DFT results

When KHgI3 [Pna21] is calculated with r2SCAN+rVV10, the formation energy is -0.9 eV/atom.

When monoclinic GeIrSe(100) [P2<sub>1</sub>/c] is calculated with r2SCAN+rVV10, the IP is 5.6 eV.

We ran r2SCAN on Zn<sub>2</sub>SiO<sub>4</sub> phase II and found that its calculated density is 4.67 g cm⁻³, its signed distance to the hull of all other phases (positive above) is 15 meV/atom and its cohesive energy of the solid is 4.96 eV/atom. When Zn2SiO4 (willemite, R-3) is measured, the density is 3.9 g/cm³.

When cubic Fe<sub>3</sub>Cu [Fm-3m] is calculated with revTPSS, the total magnetic moment per atom is 1.9 μB per atom.

When orthorhombic PbSn<sub>2</sub>Te<sub>3</sub> [Cmc2<sub>1</sub>] (temperature: 300) is calculated with r2SCAN+rVV10, the max. principal κ<sub>L</sub> (300 K, BTE, r2SCAN) is 0.99 W m-1 K-1, the direction-averaged phonon thermal conductivity of the isotopically pure crystal at 300 K from the Boltzmann transport equation with r2SCAN is 0.80 W m-1 K-1, the four-phonon (4ph) share of scattering among the phonons responsible for heat transport at 300 K from the Peierls–Boltzmann equation in r2SCAN is 14.9 %, the phonon mean free path at which the normalized cumulative κ<sub>L</sub> reaches 0.5 (BTE with r2SCAN, T = 300 K) is 10.4 nm, the κ<sub>ph</sub>,a (300 K, r2SCAN BTE) is 0.99 W m-1 K-1 and the r2SCAN lattice thermal conductivity κ<sub>L</sub> in the b direction at 300 K from the phonon Boltzmann equation is 0.50 W m-1 K-1.

When monoclinic LuRuSi<sub>3</sub> [P2/m] is calculated with r2SCAN, the total magnetic moment per atom is 0.0 μB per atom.

When triclinic La<sub>2</sub>(SeO<sub>3</sub>)<sub>3</sub> [P-1] is calculated with HSE06, the theoretical bandgap energy is 5.4 eV.

We ran r2SCAN on low-temperature phase MnBi [P6<sub>3</sub>/mmc] and found that its modulus of elasticity in shear is 26 GPa and its Young's modulus E is 67 GPa.

We ran phonons at Γ and the response to a field (r2SCAN) on Ba2SiSb4 [I-42d] (temperature: 300, bands: hse06, carriers: electrons, doping: 19) and found that its static dielectric constant used in AMSET is 22.2 and its effective energy of the polar optical phonons is 11 meV.

We ran Boltzmann equation in the hybrid HSE06 on orthorhombic TlAgS [Pbca] (temperature: 300) and found that its mean ratio of phonon linewidth to phonon frequency at 300 K from the Boltzmann equation with HSE06 force constants is 12.90 %.

We ran r2SCAN on orthorhombic PtGe<sub>2</sub>(100) [Pnnm] and found that its E<sub>surf</sub> is 1.2 J/m2.

We ran Boltzmann transport at a constant relaxation time (r2SCAN's bands fitted to HSE06's, with spin-orbit coupling) on tetragonal Ag<sub>3</sub>SbTe<sub>4</sub> [I-42m] (temperature: 300, bands: hse06) and found that its Seebeck coefficient α (no doping, 300 K) is -44 uV/K.